## MnAlB (C2/m), point defect H_i^{0}, relative to the pure elements, supercell of 36 atoms
LDA results
remark: doubtful: it includes the strain energy of another functional's geometry
ΔEf: 0.1 eV

## TaNbMoMn (F-43m), point defect Vac_Mn^{0}, relative to the pure elements, supercell of 32 atoms
r2SCAN results
ΔEf: 2.7 eV

## ZrRhAs (P31m), point defect H_i^{0}, relative to the pure elements, supercell of 27 atoms
r2SCAN results
ΔEf: 0.6 eV

## Ba4Bi2O (P21/m), point defect Vac_Ba^{0} (site 3 of 3), relative to the pure elements, supercell of 28 atoms
PBEsol results
ΔEf: 3.3 eV

## TaW3Se5Te3 (P3m1), neutral Se interstitial, 48-atom cell, from the pure elements
rVV10 results
ΔEf: 3.0 eV

## Tl2BiAsTe4 (P2/m), point defect Vac_Tl^{0} (site 1 of 2), relative to the pure elements, supercell of 32 atoms
HSE06 results
remark: doubtful: it includes the strain energy of another functional's geometry
ΔEf: 0.9 eV

## SrSc2TiO6 (Pmn21), neutral H interstitial, 40-atom cell, from the pure elements
HSE06 results
ΔEf: 0.8 eV

## Sn2GeSi5 (P3m1), neutral Si interstitial, 64-atom cell, from the pure elements
PBEsol results
remark: doubtful
ΔEf: 1.7 eV

## Zn6S3Se2Te (P3m1), neutral S vacancy (site 2 of 3), 36-atom cell, from the pure elements
PBEsol results
ΔEf: 3.6 eV

## Hf4ZrSSe9 (P3m1), neutral Zr-on-Hf antisite (site 2 of 4), 45-atom cell, from the pure elements
r2SCAN+D3(BJ)-ATM results
remark: doubtful: it includes the strain energy of another functional's geometry
ΔEf: -0.1 eV

## BaAg2GaGe (P4/nmm), neutral Ag vacancy (4-fold site), 30-atom cell, from the pure elements
PBEsol results
ΔEf: 1.1 eV

## YSc3Zn8 (P3m1), point defect Vac_Zn^{0} (site 4 of 4), relative to the pure elements, supercell of 36 atoms
HSE06 results
remark: doubtful: it includes the strain energy of another functional's geometry
ΔEf: 1.5 eV